First-principles data

At the DFT (r2SCAN) level, Pt4RhV5 [P4/mmm] shows a volume dependence of the magnetic moment, ∂ln m/∂ln V of 4.98 and a K of 221 GPa.
At the DFT (r2SCAN) level, Ga2Sr3Zn4 [C2/m] shows a volume dependence of the magnetic moment, ∂ln m/∂ln V of 1.05 and a K of 42.2 GPa.